| Formula | Functional | G-modulus [GPa] | Elastic modulus (E) [GPa] | Poisson's ratio | Calculated density [g/cm³] | K [GPa] | Universal elastic anisotropy index |
|---|---|---|---|---|---|---|---|
| beta-BaHf(PO₄)₂ | r2SCAN | 44.9 | 112 | 0.24 | 4.66 | 65.2 | 0.85 |